formula, symmetry, system, functional, remark, result
Ga3P2As, P63mc, "indium replacing gallium (In_{Ga}) (next to 1 As and 3 P), substitution level 1/24", PBEsol+D3, doubtful: it includes the strain energy of another functional's geometry, substitutional energy 0.48 eV
Bi2Sb2Se3Te3, -, "neutral antisite bismuth on the tellurium sublattice (Bi_{Te}) (3-fold site) in a sheet, 20 atoms per supercell", TASK, -, total spin magnetic moment of the cell 1 Bohr magnetons; largest on-site spin moment 0.230 Bohr magnetons
YRu2Ge2(100) slab, I4/mmm, film thickness 8.4 Å, WC, doubtful: it includes the strain energy of another functional's geometry, surface energy σ 2.11 J/m2
MgZrPtPd(110) slab, F-43m, film thickness 9.2 Å, rMS-RPBEl, -, E_vac − E_F 3.85 eV
IrCu, -, "(100)-oriented film, approximately 11 Å thick, {111} in cubic notation, with silver replacing the outermost copper", PBEsol, -, E_vac − E_F 5.31 eV
Tl2HgSe2, Pbam, -, rev-vdW-DF2, doubtful: it includes the strain energy of another functional's geometry, formation energy -0.25 eV/atom
ordered Ga0.2Al0.8N, Cm, "neutral vacant gallium site (Va_{Ga}), supercell size: 50 atoms, reference: pure elements", r²SCAN, -, formation enthalpy 7.44 eV
Sr6RhPt, P-31c, "neutral vacant platinum site (Va_{Pt}), supercell size: 32 atoms, reference: pure elements", HSE06, doubtful: it includes the strain energy of another functional's geometry, formation enthalpy 1.93 eV
MnPt3Al2, P4/mmm, "cobalt replacing platinum (Co_{Pt}) (next to 8 Al and 4 Pt), substitution level 1/12", PBEsol, -, substitutional energy 0.72 eV
SrAlVO5, C2/c, "neutral antisite vanadium on the strontium sublattice, 32 atoms per supercell", DD-RSH-CAM, -, computed widest DOS gap near the Fermi level E_F 4.334 eV; computed gap between the highest occupied and lowest unoccupied levels 4.334 eV; total spin magnetic moment of the cell 3 Bohr magnetons; largest on-site spin moment 2.384 Bohr magnetons
AlSbSe4, C2/m, "neutral aluminum interstitial (Al_{i}), 36 atoms per supercell", r²SCAN+D3(BJ), -, largest displacement of a host atom 0.193 Å
MnAu2Sn6, Immm, -, r²SCAN, -, net magnetic moment μ 0.38 Bohr magnetons per atom
Ti7C3N4, R-3m, -, PET-OMAD-S (machine-learned potential), -, formation energy -1.57 eV/atom
CdHg3ZnTe5, C2, -, r²SCAN+SOC, -, computed gap between the highest occupied and lowest unoccupied levels 0.000 eV
Sc2SbAsS6, Pm, -, r²SCAN+D3(BJ), -, bulk elastic modulus 37 GPa
CoPtPdNi, I-4m2, "(100) surface, 5.6 Å film", vdW-DF-cx, doubtful: it includes the strain energy of another functional's geometry, surface energy σ 2.60 J/m2